Task: estimate the r2SCANh result for tetragonal NaCu$_{15}$Zn$_{8}$Sn$_{8}$S$_{32}$ (#81).
Answer: calculated band-gap energy 1.09 eV

Q: What does r²SCAN give for orthorhombic CaLaGa$_{3}$O$_{7}$ (calcium lanthanum gallium oxide) (#35)?
A: The volume is 13.9 Å^3/atom.

Task: estimate the r2SCAN, against HSE06's band edges result for O vacancy in HfZrO4 (I-4m2).
Answer: thermal ionisation energy of the V_O donor to the conduction band 1.35 eV and distance of the deepest charge transition level from the closer band edge 1.99 eV

Q: What does r2SCAN+rVV10 give for monoclinic CaLaMgFeO$_{6}$ (#7)?
A: The modulus of rigidity is 87 GPa and the modulus of elasticity is 222 GPa.

Q: What does r²SCAN give for rhombohedral Ca$_{2}$CuGa$_{3}$P$_{4}$ (calcium copper gallium phosphide) (#160) (elements: metals)?
A: The minimum site-exchange energy of two unlike atoms is 1.11 eV.

Q: What does r²SCAN give for trigonal Sc$_{2}$Ta$_{3}$Hg$_{2}$GaB$_{10}$ (#156)?
A: The volume is 11.5 Å^3/atom.

Q: What does r²SCAN give for tetragonal Ca$_{5}$Ge$_{3}$H (#140)?
A: The magnetic moment is 0.10 μB per atom.

Task: estimate the HSE06 result for hexagonal Na$_{3}$Li$_{3}$BeS$_{4}$ (sodium lithium beryllium sulfide) (#186).
Answer: calculated band-gap energy 4.50 eV

Q: What does derived from HSE06, and from the study of doping limits (r2SCAN, against HSE06's band edges) give for triclinic LiAg$_{3}$Mg$_{4}$Zn$_{4}$Al$_{4}$O$_{16}$ (#1)?
A: The energy difference between the n-type and p-type doping limits is 0.59 eV.

Task: estimate the r2SCAN+rVV10 result for cubic PbI$_{2}$ (lead iodide) (#227).
Answer: bulk modulus 12 GPa
Measurements on PbI2 (P-3m1) find a bulk modulus of 15.3 GPa.

Task: estimate the r2SCAN+rVV10 result for orthorhombic Sc$_{2}$CuS (scandium copper sulfide) (#63).
Answer: density 4.38 g/cc, energy above the convex hull of competing phases 1 meV/atom, E$_{coh}$ 5.12 eV per atom and electronic density of states at the Fermi level N(E$_{F}$) 0.49 per eV per atom

Task: estimate the r2SCAN+U result for monoclinic WMoO$_{6}$ (tungsten molybdenum oxide) (#14).
Answer: volume 13.4 Å^3/atom

Task: estimate the r2SCAN+rVV10 result for a neutral Zn vacancy in monoclinic Cu$_{2}$ZnSnTe$_{3}$Se (#8) (Zn-rich).
Answer: ΔE$_{f}$ 1.40 eV

Q: What does r²SCAN give for cubic Li-La-Cu-Al compound LiLaCuAl (#216)?
A: The magnetic moment is 0.00 μB per atom.

Q: What does r2SCAN+rVV10 give for orthorhombic Ni-In compound NiIn$_{4}$ (#64)?
A: The ΔE$_{f}$ is -0.07 eV per atom.

Task: estimate the r2SCAN+rVV10 result for the (001) surface of Ba2CuMgO2TeF (P4/nmm).
Answer: semilocal ionization energy 1.16 eV and EA (semi-local DFT) -0.31 eV